Calculated properties

Crystal & Symmetry & System & Method & Remark & Electron effective mass [m_e] \\
\hline
Na2NbO6Ta & No. 146 & at 4 GPa & r²SCAN & - & 0.72 \\
ordered Sn0.125Si0.875C & No. 6 & +1.5% shear strain between [010] and [100] & GGA-PBEsol & - & 0.35 \\
InO3Sc & No. 161 & - & r²SCAN & - & 0.40 \\
NaH2N & P42/ncm & - & r²SCAN & - & 0.39 \\
ordered AuI0.5Br0.5 & No. 109 & - & PBE+D3(BJ) & - & 0.20 \\
Cs2Pt3S2Se2 & Fmm2 & +2% biaxial strain in the (001) plane, other dimensions held & GGA-PBE & doubtful & 1.10 \\
sodium lanthanum titanate & No. 225 & - & r²SCAN & - & 0.60 \\
ZrGeSi2O8 & Cmm2 & - & GGA-PBE & - & 0.50 \\